When AgAuSe in P2_1/m, #11 is calculated with DFT (r2SCAN), the calculated bandgap energy is 0.00 eV.

We ran DFT (r2SCAN) on La4Cu3Si3HI in P3m1, #156 and found that its calculated bandgap energy is 0.00 eV.